1. Tl4UTe5 (thallium uranium telluride) (No. 87): r²SCAN+rVV10 DOS at EF with SOC 0.42 per eV per atom